{"formula": "amorphous WO3 with 4.1 OH per nm² (a model of tungsten's native oxide), carrying the product of O-H* + Ru(acac)2(CO)2 → O-Ru(acac)(CO)2* + Hacac", "case": "reaction Ru(acac)(CO)2* + H2 → RuH(CO)2* + Hacac, 1.46 nm² supercell, gas pressure 10 Pa", "xc": "transition-state theory on optB88-vdW//r2SCAN+rVV10", "remark": "not checked against measurements; a lower path may exist; one patch of a glass that a learned potential made; the precursor's own reaction is doubtful", "Arrhenius activation energy of the reaction from the adsorbed state (250 °C) [eV]": 1.52, "log10 of the rate constant of the reaction from the adsorbed state in s⁻¹ (250 °C)": -4.0, "log10 of the reverse rate constant in s⁻¹ (250 °C)": 1.9, "log10 of the reaction probability per collision (250 °C)": -17.4}
{"formula": "Si(100)-(2×1), with one H on each dimer atom, carrying the product of Mo(PhEt)2 → Mo(PhEt)* + PhEt (with further changes of bonds)", "case": "reaction MoH2(PhEt)* + H2 → MoH3(PhEt·H)*, 1.18 nm² supercell, gas pressure 10 Pa", "xc": "transition-state theory on optB88-vdW//r2SCAN+rVV10", "remark": "not checked against measurements; a lower path may exist; the precursor's own reaction is doubtful", "Arrhenius activation energy of the reaction from the adsorbed state (250 °C) [eV]": 1.61, "log10 of the rate constant of the reaction from the adsorbed state in s⁻¹ (250 °C)": -5.0, "log10 of the reverse rate constant in s⁻¹ (250 °C)": 3.3, "log10 of the forward rate per site in s⁻¹, ignoring the reverse reaction (250 °C)": -13.0}
{"formula": "non-crystalline HfO2 with 6.7 surface OH groups per square nanometer", "case": "reaction O-H* + LaCp3 → O-La(C5H5)2* + CpH (LaCp3 = tris(cyclopentadienyl)lanthanum), 1.19 nm² supercell, gas pressure 10 Pa", "xc": "transition-state theory on r2SCAN+rVV10", "remark": "this method missed its lab check on sticking probabilities; one patch of a glass that a learned potential made", "Arrhenius activation energy of the reaction from the adsorbed state (250 °C) [eV]": 0.37, "log10 of the prefactor of the reaction from the adsorbed state in s⁻¹ (250 °C)": 12.6, "log10 of the rate constant of the reaction from the adsorbed state in s⁻¹ (250 °C)": 9.0, "log10 of the reverse rate constant in s⁻¹ (250 °C)": 6.9, "log10 of the reaction probability per collision (250 °C)": 0.0}
{"formula": "clean TiN (100) facet", "case": "reaction C8H18O3P* + H2 → OctPO3H2 + H* at a full inhibitor layer of octylphosphonic acid (bound by OctPO3H2 → PC8H18O3* + ½ H2; 5.0 per nm²), 1.78 nm² supercell, gas pressure 10 Pa", "xc": "transition-state theory on r2SCAN+rVV10", "remark": "this method missed its lab check on layers' densities and losses; the saddle may be that of another motion", "Arrhenius activation energy of the reaction from the adsorbed state (250 °C) [eV]": 1.66, "log10 of the prefactor of the reaction from the adsorbed state in s⁻¹ (250 °C)": 12.5, "log10 of the rate constant of the reaction from the adsorbed state in s⁻¹ (250 °C)": -3.5, "log10 of the reverse rate constant in s⁻¹ (250 °C)": 10.7, "log10 of the reaction probability per collision (250 °C)": -35.6}
{"formula": "a-Si3N4 with 4.3 NH2/nm² and 4.3 NH/nm²", "case": "reaction C11H19O2* + H2O → Hthd + OH* at a full inhibitor layer of 2,2,6,6-tetramethyl-3,5-heptanedione (enol) (bound by Hthd + NH2* → C11H19O2* + NH3; 1.7 per nm²), 1.16 nm² supercell, gas pressure 10 Pa", "xc": "transition-state theory on rev-vdW-DF2//r2SCAN+rVV10", "remark": "r2SCAN+rVV10 missed its lab check on layers' densities and losses; crowded by its periodic images; its edge-sharing tetrahedra may be unusually reactive; one patch of a glass that a learned potential made; the slab has a lower form", "Arrhenius activation energy of the reaction from the adsorbed state (250 °C) [eV]": 0.70, "log10 of the rate constant of the reaction from the adsorbed state in s⁻¹ (250 °C)": 4.0}
{"formula": "bare Mo(110)", "case": "reaction HfCp2Me2 → HfC6H8* + C5H5* + CH3* (in which further bonds part too; HfCp2Me2 = bis(cyclopentadienyl)dimethylhafnium), 1.12 nm² cell, gas at 10 Pa", "xc": "transition-state theory on r2SCAN+rVV10", "remark": "this method missed its lab check on sticking probabilities; a higher saddle may lie on the way; other bonds change too; the adsorbed molecule has a nearly broken bond; the saddle covers only part of the step; with estimated vibrations", "Arrhenius activation energy of the reaction from the adsorbed state (250 °C) [eV]": 0.06, "log10 of the prefactor of the reaction from the adsorbed state in s⁻¹ (250 °C)": 12.7, "log10 of the rate constant of the reaction from the adsorbed state in s⁻¹ (250 °C)": 12.2}
{"formula": "0.25 ML O(hcp)/Ru(0001) in the (2×2) phase", "case": "reaction HfCp(NMe2)3 → C11H22HfN3* + H* (by C-H scission, on the surface's metal atoms; HfCp(NMe2)3 = (cyclopentadienyl)tris(dimethylamido)hafnium), 1.01 nm² supercell, gas pressure 10 Pa", "xc": "transition-state theory on r2SCAN+rVV10", "remark": "this method missed its lab check on sticking probabilities; crowded by its periodic images; the adsorbed molecule has a nearly broken bond; with estimated vibrations", "Arrhenius activation energy of the reaction from the adsorbed state (250 °C) [eV]": 0.22, "log10 of the prefactor of the reaction from the adsorbed state in s⁻¹ (250 °C)": 14.8, "log10 of the rate constant of the reaction from the adsorbed state in s⁻¹ (250 °C)": 12.7}
{"formula": "uncovered cubic TaN(100) in a distorted form", "case": "reaction HfCl4 → HfCl3* + Cl* at a full inhibitor layer of pyridine (bound by pyridine → C5H4N* + ½ H2; 5.2 per nm²), 1.54 nm² supercell, gas pressure 10 Pa", "xc": "transition-state theory on r2SCAN+rVV10", "remark": "not checked against measurements; from a constrained structure, not a true saddle; its electronic state is in doubt; the ideal slab's distortion is peculiar to this cell; the reference layer relaxed to a lower form; the top may be a constrained point on the way into the layer; with estimated vibrations", "Arrhenius activation energy of the reaction from the adsorbed state (250 °C) [eV]": 2.28, "log10 of the prefactor of the reaction from the adsorbed state in s⁻¹ (250 °C)": 11.6, "log10 of the rate constant of the reaction from the adsorbed state in s⁻¹ (250 °C)": -10.4, "log10 of the forward rate per site in s⁻¹, ignoring the reverse reaction (250 °C)": -20.3}
{"formula": "α-cristobalite SiO2(101) with 4.9 Si-H per nm²", "case": "reaction Mo(CO)6 → Mo(CO)5* + CO, 1.63 nm² cell, gas at 10 Pa", "xc": "transition-state theory on HSE06-D3(BJ)//r2SCAN+rVV10", "remark": "r2SCAN+rVV10 missed its lab check on sticking probabilities; a lower path may exist; the saddle may be that of another motion", "Arrhenius activation energy of the reaction from the adsorbed state (250 °C) [eV]": 1.52, "log10 of the rate constant of the reaction from the adsorbed state in s⁻¹ (250 °C)": -1.3, "log10 of the reverse rate constant in s⁻¹ (250 °C)": 8.2, "log10 of the reaction probability per collision (250 °C)": -14.0}
{"formula": "bare W(110) surface", "case": "reaction MoO2(acac)2 → C10H13MoO6* + H* (by C-H scission; MoO2(acac)2 = bis(acetylacetonato)dioxomolybdenum) at a full inhibitor layer of bis(dimethylamino)dimethylsilane (bound by SiMe2(NMe2)2 → SiC4H12N* + C2H6N*; 1.3 per nm²), less one molecule per cell,, 1.48 nm² supercell, gas pressure 10 Pa", "xc": "transition-state theory on rev-vdW-DF2//r2SCAN+rVV10", "remark": "not checked against measurements; with estimated vibrations", "Arrhenius activation energy of the reaction from the adsorbed state (250 °C) [eV]": 0.42, "log10 of the rate constant of the reaction from the adsorbed state in s⁻¹ (250 °C)": 9.0, "log10 of the reverse rate constant in s⁻¹ (250 °C)": 5.4, "log10 of the reaction probability per collision (250 °C)": 0.0}
{"formula": "a-MoO3 surface (4.1 OH nm⁻²) representing the native oxide of molybdenum", "case": "reaction O-H* + Ru(tmm)(CO)3 → O-Ru(CO)3(tmm·H)* (Ru(tmm)(CO)3 = tricarbonyl(trimethylenemethane)ruthenium) at a full inhibitor layer of ethanol (bound by EtOH + OH* → C2H5O* + H2O; 3.4 per nm²), less one molecule per cell,, 1.46 nm² supercell, gas pressure 10 Pa", "xc": "transition-state theory on HSE06-D3(BJ)//r2SCAN+rVV10", "remark": "not checked against measurements; a higher saddle may lie on the way; a structure isn't fully relaxed; from a constrained structure, not a true saddle; one patch of a glass that a learned potential made; with estimated vibrations", "Arrhenius activation energy of the reaction from the adsorbed state (250 °C) [eV]": 0.98, "log10 of the rate constant of the reaction from the adsorbed state in s⁻¹ (250 °C)": 3.7, "log10 of the reverse rate constant in s⁻¹ (250 °C)": 1.5, "log10 of the forward rate per site in s⁻¹, ignoring the reverse reaction (250 °C)": -3.2}
{"formula": "bare Cu(111) surface", "case": "reaction [C2H3O2]* + Ru(EtCp)(dmpd) → dmpd* + [C2H3O2]Ru(EtCp)* (Ru(EtCp)(dmpd) = (2,4-dimethylpentadienyl)(ethylcyclopentadienyl)ruthenium) at a full inhibitor layer of acetic acid (bound by AcOH → C2H3O2* + ½ H2; 6.7 per nm²), 1.48 nm² supercell, gas pressure 10 Pa", "xc": "transition-state theory on optB88-vdW//r2SCAN+rVV10", "remark": "not checked against measurements; a surface atom is drawn up, over an unknown barrier; from a constrained structure, not a true saddle; with estimated vibrations", "Arrhenius activation energy of the reaction from the adsorbed state (250 °C) [eV]": 3.92, "log10 of the rate constant of the reaction from the adsorbed state in s⁻¹ (250 °C)": -23.7, "log10 of the reaction probability per collision (250 °C)": -38.1}
{"formula": "H/Ge(100)-(2×1) at one H per dimer atom", "case": "reaction Ge-H* + SiCl4 → Ge-Cl* + SiHCl3, 1.28 nm² supercell, gas pressure 10 Pa", "xc": "transition-state theory on HSE06-D3(BJ)//r2SCAN+rVV10", "remark": "r2SCAN+rVV10 missed its lab check on sticking probabilities", "Arrhenius activation energy of the reaction from the adsorbed state (250 °C) [eV]": 1.44, "log10 of the rate constant of the reaction from the adsorbed state in s⁻¹ (250 °C)": -1.7, "log10 of the reverse rate constant in s⁻¹ (250 °C)": -1.0, "log10 of the reaction probability per collision (250 °C)": -13.6}
{"formula": "wz-CoO(0001) with 5.7 bridging OH nm⁻², as a model of the native oxide on cobalt", "case": "reaction O-H* + MoO2Cl2 → O-MoO2Cl* + HCl at a full inhibitor layer of 3-hexyne (bound by hexyne + H* → C6H11*; 2.8 per nm²), less one molecule per cell,, 1.40 nm² supercell, gas pressure 10 Pa", "xc": "transition-state theory on optB88-vdW//r2SCAN+rVV10", "remark": "not checked against measurements; this method nearly closes the oxide's gap; with estimated vibrations", "Arrhenius activation energy of the reaction from the adsorbed state (400 °C) [eV]": 0.67, "log10 of the rate constant of the reaction from the adsorbed state in s⁻¹ (400 °C)": 7.4, "log10 of the reaction probability per collision (400 °C)": 0.0}
{"formula": "hydroxylated hexagonal La2O3(0001), with 10.0 OH per nm²", "case": "reaction Ru(tmm)(CO)3 → RuC7H6O3* (in which the surface's O-H bond parts; Ru(tmm)(CO)3 = tricarbonyl(trimethylenemethane)ruthenium) at a full inhibitor layer of butanethiol (bound by BuSH + OH* → C4H9S* + H2O; 5.8 per nm²), 1.20 nm² cell, gas at 10 Pa", "xc": "transition-state theory on r2SCAN+rVV10", "remark": "not checked against measurements; from a constrained structure, not a true saddle; the slab has a lower form; the surface has many forms, and lower ones may exist; with estimated vibrations", "Arrhenius activation energy of the reaction from the adsorbed state (250 °C) [eV]": 5.55, "log10 of the prefactor of the reaction from the adsorbed state in s⁻¹ (250 °C)": 12.3, "log10 of the rate constant of the reaction from the adsorbed state in s⁻¹ (250 °C)": -41.2, "log10 of the reaction probability per collision (250 °C)": -56.3}
{"formula": "non-crystalline Ta2O5 with 4.7 surface OH groups per square nanometer", "case": "reaction O-H* + Mo(MeCp)(CO)2(NO) → O-Mo(CO)2(NO)* + MeCpH (Mo(MeCp)(CO)2(NO) = dicarbonyl(methylcyclopentadienyl)(nitrosyl)molybdenum), 1.27 nm² supercell, gas pressure 10 Pa", "xc": "transition-state theory on rev-vdW-DF2//r2SCAN+rVV10", "remark": "this method missed its lab check on sticking probabilities; an upper limit; one patch of a glass that a learned potential made; the slab has a lower form", "Arrhenius activation energy of the reaction from the adsorbed state (250 °C) [eV]": 1.09, "log10 of the rate constant of the reaction from the adsorbed state in s⁻¹ (250 °C)": 2.7, "log10 of the reaction probability per collision (250 °C)": -6.6}
{"formula": "bare C54 TiSi2(001) surface", "case": "reaction C2H3O2* + H2 → AcOH + H* at a full inhibitor layer of acetic acid (bound by AcOH → C2H3O2* + H*; 3.2 per nm²), 1.57 nm² supercell, gas pressure 10 Pa", "xc": "transition-state theory on optB88-vdW//r2SCAN+rVV10", "remark": "r2SCAN+rVV10 missed its lab check on layers' densities and losses; other bonds change too; the saddle covers only part of the step; the slab has a lower form", "Arrhenius activation energy of the reaction from the adsorbed state (250 °C) [eV]": 0.97, "log10 of the rate constant of the reaction from the adsorbed state in s⁻¹ (250 °C)": 2.1, "log10 of the reverse rate constant in s⁻¹ (250 °C)": 11.7, "log10 of the reaction probability per collision (250 °C)": -12.5}
{"formula": "bare Ta(110)", "case": "reaction [C6H5N]H* + HfCl4 → [C6H5N]HfCl3* + HCl at a full inhibitor layer of aniline (bound by aniline → C6H6N* + ½ H2; 2.4 per nm²), 1.23 nm² cell, gas at 10 Pa", "xc": "transition-state theory on rev-vdW-DF2//r2SCAN+rVV10", "remark": "not checked against measurements; with estimated vibrations", "Arrhenius activation energy of the reaction from the adsorbed state (250 °C) [eV]": 1.26, "log10 of the rate constant of the reaction from the adsorbed state in s⁻¹ (250 °C)": 1.0, "log10 of the reaction probability per collision (250 °C)": -10.0}
{"formula": "hydroxylated w-ZnO(0001) with 5.6 bridging OH nm⁻²", "case": "reaction Hf(NMe2)4 → Hf(NMe2)3* + NMe2* (Hf(NMe2)4 = tetrakis(dimethylamido)hafnium) at a full inhibitor layer of (dimethylamino)trimethylsilane (bound by SiMe3(NMe2) + H* → SiC3H9* + C2H7N; 2.8 per nm²), 1.44 nm² supercell, gas pressure 10 Pa", "xc": "transition-state theory on optB88-vdW//r2SCAN+rVV10", "remark": "not checked against measurements; an unconfirmed saddle; the polar slab has an unscreened field; with estimated vibrations", "Arrhenius activation energy of the reaction from the adsorbed state (250 °C) [eV]": 2.53, "log10 of the rate constant of the reaction from the adsorbed state in s⁻¹ (250 °C)": -16.7, "log10 of the forward rate per site in s⁻¹, ignoring the reverse reaction (250 °C)": -25.5}
{"formula": "amorphous Al2O3 with 7.2 OH per nm²", "case": "reaction WF6 → WF5* + F* at a full inhibitor layer of bis(dimethylamino)dimethylsilane (bound by SiMe2(NMe2)2 + H* → SiC4H12N* + C2H7N; 1.8 per nm²), 1.11 nm² cell, gas at 10 Pa", "xc": "transition-state theory on rev-vdW-DF2//r2SCAN+rVV10", "remark": "not checked against measurements; from a constrained structure, not a true saddle; one patch of a glass that a learned potential made; other bonds change too; the slab has a lower form; the top may be a constrained point on the way into the layer; with estimated vibrations", "Arrhenius activation energy of the reaction from the adsorbed state (400 °C) [eV]": 0.25, "log10 of the rate constant of the reaction from the adsorbed state in s⁻¹ (400 °C)": 8.8, "log10 of the reaction probability per collision (400 °C)": -5.5}
{"formula": "bare Pt(111) surface", "case": "reaction HfCp(NMe2)3 → C11H22HfN3* + H* (by C-H scission; HfCp(NMe2)3 = (cyclopentadienyl)tris(dimethylamido)hafnium), 1.07 nm² supercell, gas pressure 10 Pa", "xc": "transition-state theory on optB88-vdW//r2SCAN+rVV10", "remark": "r2SCAN+rVV10 missed its lab check on sticking probabilities; its electronic state is in doubt; with estimated vibrations", "Arrhenius activation energy of the reaction from the adsorbed state (250 °C) [eV]": 0.91, "log10 of the rate constant of the reaction from the adsorbed state in s⁻¹ (250 °C)": 5.3, "log10 of the reverse rate constant in s⁻¹ (250 °C)": 2.4, "log10 of the reaction probability per collision (250 °C)": 0.0}
{"formula": "hydroxylated monoclinic ZrO2(-111), with 4.5 bridging OH per nm², carrying the product of O-H* + Mo(MeCp)(CO)2(NO) → O-Mo(CO)2(NO)* + MeCpH", "case": "reaction Mo(CO)2(NO)* + H2 → MoH(CO)2(NO)* + H* (with that H on an atom that held the fragment), 1.33 nm² supercell, gas pressure 10 Pa", "xc": "transition-state theory on ωB97M-V//r2SCAN+rVV10", "remark": "not checked against measurements; the reference surface relaxed to a lower form", "Arrhenius activation energy of the reaction from the adsorbed state (250 °C) [eV]": 0.39, "log10 of the rate constant of the reaction from the adsorbed state in s⁻¹ (250 °C)": 5.6, "log10 of the reverse rate constant in s⁻¹ (250 °C)": -1.1, "log10 of the forward rate per site in s⁻¹, ignoring the reverse reaction (250 °C)": -1.3}
{"formula": "β-Mo2N-type W2N(001), tetragonal, bare", "case": "reaction Ru(EtCp)2 → C14H17Ru* + H* (by C-H scission, on the surface's metal atoms; Ru(EtCp)2 = bis(ethylcyclopentadienyl)ruthenium) at a full inhibitor layer of (dimethylamino)trimethylsilane (bound by SiMe3(NMe2) → SiC5H14N* + ½ H2; 2.0 per nm²), less one molecule per cell,, 1.46 nm² supercell, gas pressure 10 Pa", "xc": "transition-state theory on r2SCAN+rVV10", "remark": "not checked against measurements; an unconfirmed saddle; its electronic state is in doubt; the slab has a lower form; with estimated vibrations", "Arrhenius activation energy of the reaction from the adsorbed state (250 °C) [eV]": 0.53, "log10 of the prefactor of the reaction from the adsorbed state in s⁻¹ (250 °C)": 13.1, "log10 of the rate constant of the reaction from the adsorbed state in s⁻¹ (250 °C)": 8.0, "log10 of the reverse rate constant in s⁻¹ (250 °C)": -0.1, "log10 of the reaction probability per collision (250 °C)": 0.0}
{"formula": "bare Co(0001) surface", "case": "reaction [C4H10O3P]* + HfCl4 → Cl* + [C4H10O3P]HfCl3* at a full inhibitor layer of butylphosphonic acid (bound by BuPO3H2 → PC4H10O3* + ½ H2; 5.4 per nm²), less one molecule per cell,, 1.47 nm² supercell, gas pressure 10 Pa", "xc": "transition-state theory on r2SCAN+rVV10", "remark": "not checked against measurements; from a constrained structure, not a true saddle; the top may be a constrained point on the way into the layer; with estimated vibrations", "Arrhenius activation energy of the reaction from the adsorbed state (250 °C) [eV]": 0.54, "log10 of the prefactor of the reaction from the adsorbed state in s⁻¹ (250 °C)": 12.1, "log10 of the rate constant of the reaction from the adsorbed state in s⁻¹ (250 °C)": 6.9, "log10 of the reverse rate constant in s⁻¹ (250 °C)": -1.8, "log10 of the forward rate per site in s⁻¹, ignoring the reverse reaction (250 °C)": -2.2}